Calculations on rutile TiO2 ((101) film strained 25% of the way to the lattice of RhO2, space group P21/c, the ideal rutile cell's axes, single domain at 0 K and fixed strain) with GGA-PBEsol (remark: the same calculation in r2SCAN+rVV10 missed its lab check; a very soft mode makes the permittivity uncertain normal to the film; functionals disagree over twofold along one direction; its symmetry isn't settled; undoped rutile TiO2 comes out much too soft) yield a mean static permittivity of 590, a static permittivity normal to the film of 950, a static permittivity along a of 408, a static permittivity along b of 336 and a static permittivity along c of 1030.

With r²SCAN, we obtain for Nd-doped polar orthorhombic HfO2 (Pca2₁) with Nd on 12.5% of cation sites and charge-compensating vacancies on 3.12% of O sites (stress-free, one quasi-random Hf28Nd4O62 cell) (remark: the polar phase is strongly distorted) a mean static permittivity (at fixed strain) of 25.0, a static permittivity along the long axis a (at fixed strain) of 20.9, a static permittivity along b (at fixed strain) of 26.6 and a static permittivity along the polar axis c (at fixed strain) of 27.5.